First-principles data

HSE06 run on beta-Si3N4 (P63/m), P on Si's site next to interstitial O, charge 0, spin 1/2, about Cs symmetry, nucleus: Si with 4 N at 1.73 to 1.75 Å, 3.34 Å from the atom with the most spin, mean of 2 alike finished: net unpaired spin inside the atomic Voronoi polyhedron = 0.000 electrons
HSE06 run on diamond cubic Si, point defect Feᵢ, charge +1, spin 3/2, about C3v symmetry, nucleus: Si with 4 Si at 2.35 to 2.39 Å and 1 Fe at 2.78 Å, 2.78 Å from the atom with the most spin, mean of 3 alike finished: net unpaired spin inside the atomic Voronoi polyhedron = -0.018 electrons, l = 0 projected spin population in the atom's PAW sphere = 0.001 electrons, PAW-sphere p spin population of the atom = -0.010 electrons, d-projected spin magnetization within the atom's PAW sphere = 0.002 electrons
r2SCAN on HSE06 geometries run on alpha-quartz SiO2 (P3221), C on Si's site next to interstitial Cu, charge +2, spin 1/2, about C1 symmetry, nucleus: Si with 4 O at 1.59 to 1.68 Å and 1 Cu at 2.61 Å, 2.61 Å from the atom with the most spin finished: net unpaired spin inside the atomic Voronoi polyhedron = -0.001 electrons
PBEsol on HSE06 geometries run on sinoite (Si₂N₂O), point defect Fe_{Si}, charge -1, spin 5/2, about C1 symmetry, nucleus: Si with 1 O at 1.63 Å and 3 N at 1.67 to 1.74 Å, 2.98 Å from the atom with the most spin, mean of 2 alike finished: net unpaired spin inside the atomic Voronoi polyhedron = 0.020 electrons
DD-PBE0 on HSE06 geometries run on zinc-blende SiGe (F-43m), vacancy of Si next to interstitial H, an ordered alloy, charge -1, spin 1, about C3v symmetry, nucleus: Si with 4 Ge at 2.40 Å, 6.14 Å from the atom with the most spin, mean of 3 alike finished: net unpaired spin inside the atomic Voronoi polyhedron = 0.012 electrons
DD-PBE0 on HSE06 geometries run on 4H-SiC (P6₃mc), (Hᵢ–V_{C}) defect complex, 4H polytype, charge 0, spin 1/2, on the quasi-cubic site of C, about Cs symmetry, nucleus: Si with 1 H at 1.56 Å and 3 C at 1.86 to 1.88 Å, 3.26 Å from the atom with the most spin finished: net unpaired spin inside the atomic Voronoi polyhedron = 0.116 electrons
r2SCAN on HSE06 geometries run on monoclinic ZrO₂, point defect Nᵢ, charge -2, spin 1/2, about C1 symmetry, nucleus: O with 3 Zr at 2.04 to 2.15 Å, 2.51 Å from the atom with the most spin (remark: this charge is never the stable one) finished: net unpaired spin inside the atomic Voronoi polyhedron = 0.046 electrons
HSE06 run on m-HfO₂, (Hᵢ–Al_{Hf}) defect complex, charge +1, spin 1/2, about C1 symmetry, nucleus: Hf with 7 O at 2.01 to 2.29 Å, 2.13 Å from the atom with the most spin (remark: a lower, rearranged state exists) finished: net unpaired spin inside the atomic Voronoi polyhedron = -0.014 electrons, l = 0 projected spin population in the atom's PAW sphere = -0.001 electrons, PAW-sphere p spin population of the atom = -0.001 electrons, d-projected spin magnetization within the atom's PAW sphere = -0.013 electrons